Computed values

## KBrF6 [R-3m], (11-20) surface, 11.5 Å film
DFT-PBEsol results
theoretical band gap: 3.73 eV

## Sb₃AsTe₃ [C2/m, #12], neutral Te-on-Sb antisite defect (site 3 of 3), supercell of 42 atoms
rev-vdW-DF2 results
DOS near EF (about ±0.4 eV): 0.268 states/eV per atom

## MgAu2AgAl2 [P-3m1], (10-10) surface, 11.6 Å film
DFT-PBEsol results
surface energy γ: 1.29 J/m²

## Ca₂Al₂SiGeO₈F₂ [C2, #5]
DFT-r2SCAN results
harmonic average of the effective mass of holes over crystal directions: 2.514 m_e
Voigt–Reuss–Hill shear modulus: 73.15 GPa
VRH-averaged elastic modulus E: 185.2 GPa
enthalpy of mixing ΔH_mix from the C2/c end members CaAlSiO₄F and CaAlGeO₄F: 3.647 meV/atom
isotropic Poisson ratio (VRH): 0.266
speed of sound (longitudinal, polycrystalline): 7.817 km s⁻¹